Simulation summary

crystal; symmetry; functional; result
Ni3Ga; P63/mmc; r2SCAN; "distance between nearest nickel atoms 2.48 Å; d_NN(Ni–Ga) 2.50 Å"
K3Sc3USe8; R-3m; r²SCAN+rVV10; "d_NN(Sc–Se) 2.72 Å; d_NN(U–Se) 2.83 Å; d_NN(K–Se) 3.26 Å"
K2CuF4; Cmce; r²SCAN+U; "d_NN(Cu–F) 1.90 Å; d_NN(K–F) 2.60 Å"
Y5Cu; C2/m; r2SCAN; "d_NN(Y–Cu) 2.92 Å; distance between nearest yttrium atoms 3.42 Å"